DFT results

Q: What does DFT (PBEsol) give for polar Pca2₁ ZrO2 with cation-site fractions of 6.25% Ca and 12.5% Ta (stress-free, one quasi-random Zr26Ta4Ca2O64 cell, uniform polarization reversal through the tetragonal structure) (remark: not checked against measurements)?
A: The switching barrier is 34.9 meV per formula unit, the energy of the reversed state relative to the start, with the dopants left in place is -11.1 meV per formula unit and the spontaneous polarization (half the charge switched along c) is 52.3 μC/cm².

Q: What does HSE06 on r2SCAN+rVV10 geometries give for wurtzite AlN co-doped with Ti on 8.33% of cation sites and C on 8.33% of anion sites (stress-free, one quasi-random Al44Ti4C4N44 cell, uniform polarization reversal through the layered hexagonal structure) (remark: not checked against measurements)?
A: The switching barrier is 171.8 meV per formula unit.

Task: estimate the DFT-LDA result for Mg-doped wurtzite BeO with Mg on 8.33% of cation sites (stress-free, one quasi-random Be44Mg4O48 cell, uniform polarization reversal through the layered hexagonal structure) (remark: not checked against measurements).
Answer: switching barrier 299.0 meV per formula unit and energy of the reversed state relative to the start, with the dopants left in place 0.3 meV per formula unit

Task: estimate the HSE06 on r2SCAN+rVV10 geometries result for Sn-doped polar orthorhombic Hf0.5Zr0.5O2 (Pca2₁) with Sn on 6.25% of cation sites ((111) film at -2% biaxial strain, one quasi-random Hf15Zr15Sn2O64 cell, uniform polarization reversal with the polar and spacer layers swapping roles) (remark: not checked against measurements).
Answer: switching barrier 37.6 meV per formula unit

Q: What does DFT (PBEsol) give for Se-doped wurtzite ZnO (2.08% anion substitution) (stress-free, Zn48O47Se cell, uniform polarization reversal through the layered hexagonal structure) (remark: not checked against measurements)?
A: The switching barrier is 130.4 meV per formula unit, the energy of the reversed state relative to the start, with the dopants left in place is 0.0 meV per formula unit and the spontaneous polarization (half the charge switched along c) is 84.9 μC/cm².

Task: estimate the HSE06 on r2SCAN+rVV10 geometries result for Sr/Hf co-substituted wurtzite GaN with cation-site fractions of 25% Sr and 25% Hf (stress-free, one quasi-random Ga24Sr12Hf12N48 cell, lowest unconstrained path found for polarization reversal in 48 formula units) (remark: not checked against measurements; the saddle is unconfirmed).
Answer: switching barrier 36.9 meV per formula unit

Task: estimate the r2SCAN meta-GGA result for wz-ZnO with Sc and compensating vacancies on 12.5% and 6.25% of the cation lattice sites, respectively (stress-free, one quasi-random Zn39Sc6O48 cell, uniform polarization reversal through the layered hexagonal structure) (remark: not checked against measurements).
Answer: switching barrier 52.0 meV per formula unit and energy of the reversed state relative to the start, with the dopants left in place 16.6 meV per formula unit

Q: What does DFT (PBEsol) give for Zn-doped wurtzite BeO with Zn on 33.3% of cation sites (stress-free, one quasi-random Be32Zn16O48 cell, lowest unconstrained path found for polarization reversal in 48 formula units) (remark: not checked against measurements)?
A: The switching barrier is 40.5 meV per formula unit.

Q: What does DFT (PBEsol) give for Ca-doped wurtzite Zn0.67Mg0.33O with Ca on 16.7% of cation sites (stress-free, one quasi-random Zn24Mg16Ca8O48 cell, lowest unconstrained path found for polarization reversal in 48 formula units) (remark: not checked against measurements; its saddle is one of uniform reversal)?
A: The switching barrier is 25.3 meV per formula unit.

Q: What does DFT-LDA give for polar orthorhombic (Pca21) HfO2 with Gd on 6.25% of the cation sites and compensating vacancies on 1.56% of the O sites ((001) film at -1% biaxial strain, one quasi-random Hf30Gd2O63 cell, uniform polarization reversal with oxygen crossing the cation planes, through Pbcm) (remark: not checked against measurements)?
A: The switching barrier is 157.0 meV per formula unit, the energy of the reversed state relative to the start, with the dopants left in place is 2.9 meV per formula unit and the spontaneous polarization (half the charge switched along c) is 66.8 μC/cm².

Q: What does r2SCAN meta-GGA give for polar orthorhombic (Pca21) ZrO2 with Ba on 6.25% of the cation sites and W on 6.25% of the cation sites (stress-free, one quasi-random Zr28Ba2W2O64 cell, lowest unconstrained path found for polarization reversal in 32 formula units) (remark: not checked against measurements; its saddle is one of uniform reversal)?
A: The switching barrier is 0.2 meV per formula unit.

Q: What does r2SCAN+rVV10 give for ferroelectric orthorhombic (Pca2_1) ZrO2 with 3.12% uncompensated oxygen vacancies (per O site) ((111) film at -2% biaxial strain, Zr32O62 cell, uniform polarization reversal with oxygen crossing the cation planes, through Pbcm) (remark: not checked against measurements)?
A: The switching barrier is 91.9 meV per formula unit, the energy of the reversed state relative to the start, with the dopants left in place is -0.9 meV per formula unit, the spontaneous polarization (half the charge switched along c) is 61.5 μC/cm² and the spontaneous polarization (normal to the film) is 36.8 μC/cm².